DFT-HSE06 run on diamond cubic Si [Fd-3m], interstitial As, charge 0, spin 1/2, about Cs symmetry, nucleus: Si with 4 Si at 2.31 to 2.36 Å, 3.77 Å from the atom with the most spin, mean of 2 alike (remark: the isotropic part lacks core polarization) finished: weakest principal silicon-29 hyperfine coupling = -34.2 MHz, ²⁹Si A-tensor principal component of second-largest magnitude = -34.6 MHz, silicon-29 hyperfine interaction along the principal axis of strongest coupling = -40.5 MHz
DFT-HSE06 run on 4H-SiC [P63mc], B on Si's site next to a vacancy of C, 4H polytype, charge 0, spin 1/2, on the hexagonal site of C and the quasi-cubic site of Si, about Cs symmetry, nucleus: Si with 4 C at 1.88 Å, 3.04 Å from the atom with the most spin (remark: the isotropic part lacks core polarization) finished: weakest principal silicon-29 hyperfine coupling = -21.6 MHz, ²⁹Si A-tensor principal component of second-largest magnitude = -22.3 MHz, silicon-29 hyperfine interaction along the principal axis of strongest coupling = -28.4 MHz
DFT-HSE06 run on quartz (silica) [P3221], complex formed by Zr at the Si position and a Si vacancy (Zr(Si)–V(Si)), charge -1, spin 1/2, about C1 symmetry, nucleus: Si with 4 O at 1.61 Å, 3.26 Å from the atom with the most spin (remark: the isotropic part lacks core polarization) finished: weakest principal silicon-29 hyperfine coupling = -0.36 MHz, ²⁹Si A-tensor principal component of second-largest magnitude = 0.60 MHz, silicon-29 hyperfine interaction along the principal axis of strongest coupling = 0.71 MHz
DFT-HSE06 run on beta-silicon nitride, interstitial Fe atom (Fe(i)), charge 0, spin 1, about S6 symmetry, nucleus: Si with 4 N at 1.73 to 1.74 Å, 4.53 Å from the atom with the most spin, mean of 6 alike (remark: the isotropic part lacks core polarization) finished: weakest principal silicon-29 hyperfine coupling = 0.31 MHz, ²⁹Si A-tensor principal component of second-largest magnitude = 0.81 MHz, silicon-29 hyperfine interaction along the principal axis of strongest coupling = 1.22 MHz